zincblende GaAs (space group F4̄3m), tantalum interstitial (Taᵢ) | DFT-r2SCAN | distance between Ta and its nearest neighbor Ga in the +2 charge state 2.64 Å | distance between Ta and its nearest neighbor Ga in the +1 charge state 2.53 Å | distance between Ta and its nearest neighbor Ga in the 0 charge state 2.50 Å